Al2 N3 Pr1 (Cmc21, no. 36) by r²SCAN → density 5.02 g/cm³
Pd3 Zn23 (Pm, no. 6) by r²SCAN → density 8.32 g/cm³, energy above competing phases 16 meV/atom, cohesive energy 1.95 eV/atom, states at Fermi level 0.22 per eV per atom
BaYSc4Te8 (P2/m) by r²SCAN → density 5.11 g/cm³, energy above competing phases 37 meV/atom, cohesive energy 4.45 eV/atom, states at Fermi level 0.25 per eV per atom
Ag4Al5PS8 (I-4m2), no spin by r²SCAN+rVV10 → density 3.77 g/cm³, cohesive energy 4.17 eV/atom
Al1 As2 Y1 (P3m1, no. 156) by r²SCAN → density 4.50 g/cm³, energy above competing phases 262 meV/atom, cohesive energy 4.32 eV/atom
Ce1 N2 Y1 (R-3m, no. 166) by r²SCAN → density 6.87 g/cm³, energy above competing phases 14 meV/atom, cohesive energy 6.23 eV/atom, states at Fermi level 0.52 per eV per atom
Ag6 O8 Re2 Se1 Te1 (P21, no. 4) by r²SCAN → density 6.33 g/cm³, energy above competing phases 49 meV/atom, cohesive energy 4.23 eV/atom
Po1 Te2 (Pnnm, no. 58) by r²SCAN+rVV10 → density 6.55 g/cm³, cohesive energy 2.46 eV/atom
Ce1 O6 Pt1 Ra2 (P-3m1, no. 164) by r²SCAN+U → density 9.15 g/cm³, energy above competing phases 46 meV/atom
K8FeSb7S16 (C2) by r²SCAN+rVV10 → density 3.18 g/cm³, energy above competing phases 27 meV/atom, cohesive energy 3.40 eV/atom
Cd(NH3)F2·H2O (Cm, no. 8) by r²SCAN+D4 → density 3.60 g/cm³, energy above competing phases 24 meV/atom
Al6 Ca4 S13 (I-43m, no. 217) by r²SCAN → density 1.90 g/cm³, energy above competing phases 116 meV/atom, cohesive energy 4.56 eV/atom
Al1 Hf2 W3 (P-43m, no. 215) by r²SCAN → density 14.37 g/cm³, cohesive energy 6.91 eV/atom, states at Fermi level 0.543 per eV per atom
Ag2 Ce1 F6 Li1 (Fm-3m, no. 225) by r²SCAN+U → density 5.42 g/cm³, energy above competing phases 231 meV/atom, states at Fermi level 0.45 per eV per atom
Sc3ZrP4 (Pm-3m) by r²SCAN → density 3.90 g/cm³, energy above competing phases -1 meV/atom, cohesive energy 5.59 eV/atom, states at Fermi level 0.21 per eV per atom
In2 Ra1 Te4 (I422, no. 97) by r²SCAN+rVV10 → density 5.89 g/cm³, cohesive energy 3.35 eV/atom
LaBiOS2 (C2/m) by r²SCAN+D4 → density 6.21 g/cm³, energy above competing phases 16 meV/atom
La1 Pd1 Sb1 (P63mc, no. 186) by r²SCAN → density 7.96 g/cm³, energy above competing phases -96 meV/atom, cohesive energy 4.79 eV/atom, states at Fermi level 0.14 per eV per atom
Ag3 Cd2 In13 Ni6 (Amm2, no. 38) by r²SCAN → density 8.50 g/cm³, energy above competing phases 23 meV/atom, cohesive energy 3.05 eV/atom, states at Fermi level 0.37 per eV per atom
Hg1 Te4 Zn3 (I-42m, no. 121) by r²SCAN+rVV10 → density 6.36 g/cm³, energy above competing phases 5 meV/atom, cohesive energy 2.41 eV/atom
Mo1 Rh1 Te4 (C2/m, no. 12) by r²SCAN+D4 → density 7.83 g/cm³, states at Fermi level 0.323 per eV per atom
ScH2I (Pcca) by r²SCAN → density 3.66 g/cm³, energy above competing phases 36 meV/atom, cohesive energy 3.34 eV/atom
Cu5 Ge2 Ni1 (P4/mmm, no. 123) by r²SCAN → density 8.95 g/cm³, energy above competing phases 62 meV/atom, cohesive energy 3.99 eV/atom, states at Fermi level 0.36 per eV per atom
Ir3 Ru2 Sb5 Te5 (Pc, no. 7) by r²SCAN+rVV10 → density 9.92 g/cm³, cohesive energy 4.61 eV/atom
La1 Na3 O6 (P1, no. 1) by r²SCAN → density 4.00 g/cm³, energy above competing phases 48 meV/atom, cohesive energy 4.05 eV/atom
Co1 Mg1 Pt2 (P4/mmm, no. 123) by r²SCAN → density 13.64 g/cm³, energy above competing phases 52 meV/atom, cohesive energy 4.95 eV/atom, states at Fermi level 0.37 per eV per atom
Mg1 O2 Zn1 (R-3m, no. 166) by r²SCAN → density 5.31 g/cm³, energy above competing phases 50 meV/atom, cohesive energy 4.47 eV/atom
ZnTaN2 (P3m1) by r²SCAN → density 10.05 g/cm³, energy above competing phases 253 meV/atom, cohesive energy 5.37 eV/atom, states at Fermi level 0.38 per eV per atom
Fe7CrMo12O48 (R3) by r²SCAN+U → density 3.38 g/cm³, energy above competing phases 1 meV/atom
C4HB3N3 (R-3m, no. 166) by r²SCAN+rVV10 → density 2.48 g/cm³, energy above competing phases 28 meV/atom, cohesive energy 6.81 eV/atom
S2 Se1 Y2 (Ibca, no. 73) by r²SCAN+rVV10 → density 4.03 g/cm³, energy above competing phases 25 meV/atom, cohesive energy 5.83 eV/atom
Ni4 Pd21 Zr7 (P63/mmc, no. 194) by r²SCAN → density 10.45 g/cm³, energy above competing phases 56 meV/atom, cohesive energy 5.20 eV/atom, states at Fermi level 0.17 per eV per atom